DFT results

Within HSE06, a complex of gallium-site silicon and a gallium vacancy defect in zinc-blende GaAs (charge -1, spin 1/2, about C1 symmetry, nucleus: As with 3 Ga at 2.45 Å, with the most spin) (remark: rough, as it's sensitive to the k-mesh) is found to have a CQ(⁷⁵As) of 87.6 MHz and a ηQ of 0.14.
A complex of nitrogen-site arsenic and gallium-site manganese in wurtzite GaN in P63mc (charge +1, spin 3/2, about Cs symmetry, nucleus: As with 1 Mn at 2.28 Å and 3 Ga at 2.30 to 2.31 Å, part of the defect, 2.28 Å from the atom with the most spin) was studied in DD-PBE0 on HSE06 geometries, where its CQ(⁷⁵As) equals 142 MHz and its Voronoi atomic spin population ρ equals -0.160 electrons.
A complex of silicon-site arsenic and silicon-site magnesium in 4H-SiC (4H polytype, charge +1, spin 1, on the hexagonal site of Si and the quasi-cubic site of Si, about Cs symmetry, nucleus: As with 4 C at 1.87 to 1.94 Å, part of the defect, 5.0 Å from the atom with the most spin) was studied in r2SCAN on HSE06 geometries, where its CQ(⁷⁵As) equals -32.9 MHz and its Voronoi atomic spin population ρ equals 0.001 electrons.
A complex of germanium-site arsenic and oxygen-site fluorine in rutile GeO2 in P42/mnm (charge +1, spin 1/2, about Cs symmetry, nucleus: As with 5 O at 1.78 to 1.94 Å, part of the defect and with the most spin) was studied in DD-PBE0 on HSE06 geometries (remark: this charge is never the stable one), where its CQ(⁷⁵As) equals -62.2 MHz and its Voronoi atomic spin population ρ equals 0.338 electrons.